Simulation summary

| Crystal | Symmetry | System | Method | Computed smallest direct gap [eV] | measured |
|---|---|---|---|---|---|
| 39R-SiC | - | - | PBE+D3(BJ) | 2.951 | SiC (3C, F-43m): smallest direct gap = 5.8 eV (X5v-X1c critical point transition, assigned with band calculation, reflectivity) |
| Mg4SiGe | P4/mmm | +1.5% uniaxial strain along [100] | r2SCAN+D3(BJ) | 0.320 | - |
| SnGe$_{2}$SiO$_{8}$ | C2/m | - | GGA-PBEsol | 2.214 | - |
| PbTiO$_{3}$ | R3m | using the BaTiO$_{3}$ cell parameters | GW (G0W0@PBE) | 4.139 | - |
| HfZrO4 | P21/c | - | GGA-PBE | 3.704 | - |
| rock-salt LiI | - | at p = 2 GPa | B3LYP | 6.144 | LiI (Fm-3m) at ambient pressure: band gap = 5.9 eV |
| BiAlO$_{3}$ | I4/mcm | using the YAlO$_{3}$ cell parameters | HSE06@PBE | 2.817 | - |
| AgAlC$_{2}$O$_{6}$ | R-3 | - | r²SCAN | 3.683 | - |
| Ba$_{2}$TiPbO$_{6}$ | Fm-3m | -3.6% (001) biaxial strain | HSE | 3.569 | - |
| Cd$_{2}$In$_{2}$O$_{5}$ | P-3m1 | at p = 4 GPa | rev-vdW-DF2 | 0.561 | - |
| SbTaF$_{8}$ | P2/m | - | PBE+D3(BJ) | 2.619 | - |
| CdZnS$_{2}$ | R3m | - | HSE06@PBE | 2.381 | - |
| PbSnSTe | C2/m | - | HSE06@PBE | 0.442 | - |
| CsCdF2I | Pmmm | - | GGA-PBE | 2.249 | - |
| CdPbSe$_{2}$ | P3m1 | - | r2SCAN+SOC | 1.560 | - |
| AlBP$_{2}$ | P-6m2 | - | HSE06@PBE | 1.583 | - |